Computed values

Calculations on an O atom (bonded to 1 In and 2 Ga; 3.44 Å from the defect) at an O vacancy holding one H (charge +1; as H on metal; the missing O was bonded to 2 In and 1 Ga; nearest metals Ga at 1.9 Å, In at 2.1 Å, In at 2.7 Å, In at 3.5 Å and In at 3.6 Å) in amorphous InGaZnO4 with HSE06 on r2SCAN geometries (remark: such values missed their lab check; a learned potential made the glass) yield a quadrupole coupling C_Q of ¹⁷O of 5.55 MHz.